Calculated properties

* Mg2Nb2Ti (space group I4/mmm), on the lattice of Mg2Hf2Ti: DFT (r2SCAN) lowest optical phonon at the zone centre (negative if imaginary) 54.21 cm⁻¹
* zinc-blende cadmium selenide, -2% (110) biaxial strain: bond-order (force field) lowest optical phonon at the zone centre (negative if imaginary) 231.3 cm⁻¹
* Sn3S5Se (space group No. 157): r2SCAN+D3(BJ) lowest optical phonon at the zone centre (negative if imaginary) 70.48 cm⁻¹
* RbCa2Cl5 (space group Immm), +1.2% shear strain between [010] and [100]: DFT (PBEsol) lowest optical phonon at the zone centre (negative if imaginary) 40.15 cm⁻¹